r2SCAN+rVV10 predicts that La2BiSb [R-3m] has a ⟨V_Bader⟩(La) of 24.8 Å^3, a ⟨V_Bader⟩(Bi) of 47.0 Å^3 and a ⟨V_Bader⟩(Sb) of 45.6 Å^3.
r2SCAN gives orthorhombic Nb2V2CoNi [Amm2, No. 38] a Nb 4d contribution to N(EF) in states per eV per Nb atom of 0.85, a V 3d contribution to N(EF) in states per eV per V atom of 0.93, a Co 3d contribution to N(EF) in states per eV per Co atom of 0.89 and a Ni 3d contribution to N(EF) in states per eV per Ni atom of 0.70.
r2SCAN+rVV10 gives hexagonal CsYbS2 [P63/mmc, No. 194] a d(log moment)/d(log volume) of -0.11 and a bulk modulus of elasticity of 45.1 GPa.
r2SCAN+rVV10 predicts that orthorhombic TlMnScTe3 [Cmcm, No. 63] has an occupied Sc 3d band center relative to the valence band maximum of -2.03 eV, a 5s-projected electron count per Te site in the occupied bands of 1.8, an occupied Te 5s band center relative to the valence band maximum of -10.74 eV, a 5p-projected electron count per Te site in the occupied bands of 4.6 and an occupied Te 5p band center relative to the valence band maximum of -2.22 eV.
r2SCAN+U+rVV10 gives triclinic (NH4)2Cu2P6O18·8H2O [P-1, No. 2] a 3p-projected electron count per P site in the occupied bands of 1.2, an occupied P 3p band center relative to the valence band maximum of -6.01 eV, a 2p-projected electron count per O site in the occupied bands of 5.0 and an occupied O 2p band center relative to the valence band maximum of -3.54 eV.
r2SCAN gives orthorhombic Y3RuRh2 [Cmmm, No. 65] a plasma frequency of 4.90 eV, a Fermi velocity vF (rms) of 7.13 ×10⁵ m/s, a product of electrical resistivity ρ and carrier mean free path λ of 15.3 ×10⁻¹⁶ Ω m², a lowest Drude plasma frequency of 4.86 eV, a max. plasma freq. of 4.94 eV and a resistivity–mean free path product along the best axis of 15.0 ×10⁻¹⁶ Ω m².
r2SCAN predicts that rhombohedral CaCoNi2Ga4 [R-3m, No. 166] has an average volume per atom of 16 Å3/atom.
r2SCAN+rVV10 predicts that SbS2 [C2/m] has a single-crystal elastic constant C46 of -8.3 GPa.